Q: What does r2SCAN on r2SCAN+rVV10 geometries give for a surface Mg atom (bonded to 5 O, and to N of the adsorbate; 0.2 Å above the adsorbate-free surface's top heavy atom; one of 3 alike) beside intact adsorbed Hf(NMe2)4 on clean MgO(100) surface (coverage 0.71 per nm²)?
A: The Q_Bader of Mg (ground state) is 1.68 e, the net Bader charge of the core-ionized magnesium atom, core-hole charge included is 2.25 e and the range of initial-state Mg 2p3/2 core-level shifts among like atoms (max − min) is 0.07 eV.

Q: What does r2SCAN+rVV10 give for isolated Mg atom on a suspended pristine GaS monolayer (where it lands)?
A: The q_Bader(Mg) is 0.10 e, the Hirshfeld spin population of Mg, N↑ − N↓ is 0.00 μ_B, the net spin moment is 0 μ_B and the minimum Mg–S separation is 3.89 Å.